BiCdSe2Br in C2/m
functional: r2SCAN+rVV10
mean Bader charge (Bi): 1.18 e
mean Bader charge (Cd): 0.95 e
mean Bader charge (Se): -0.76 e
mean Bader charge (Br): -0.62 e

intermetallic ScZn2Al2 in I4/mmm
functional: DFT-r2SCAN
mean Bader charge (Sc): 1.56 e
mean Bader charge (Zn): -1.77 e
mean Bader charge (Al): 0.99 e